Calculated properties

CoCdBr4, 2D sheet; PBEsol; magnetization M: 0.50 μ_B/atom
VTiTa2C4 (space group P2/m, monoclinic); r2SCAN (remark: doubtful: it includes the strain energy of another functional's geometry); formation energy: -0.77 eV per atom
SnCuAg2 (space group Pmm2, orthorhombic); PBEsol; density of states N(E) averaged over approximately E_F ± 0.2 eV: 0.270 states/eV per atom
lead niobate (PbNb2O6) (space group R3, rhombohedral); r2SCAN (remark: doubtful: it includes the strain energy of another functional's geometry); formation energy: -2.63 eV per atom
HfGe2SiO8 (space group P3, trigonal); CHGNet 0.3.0 (machine-learned potential); volume per atom: 19.4 Å³/atom
ordered W0.5Mo0.5O3 (space group P4cc, tetragonal), -1% (110) biaxial strain; revPBE (remark: doubtful); harmonic average of the effective mass of holes over crystal directions: 1.805 m_0
ZnMn2Te3 (space group P-3m1, trigonal); MACE-MPA-0 (machine-learned potential); stiffness matrix element C44: 26.19 GPa
ordered YTa0.5Nb0.5O4 (space group Immm, orthorhombic); PBEsol; volume per atom: 13.1 Å³/atom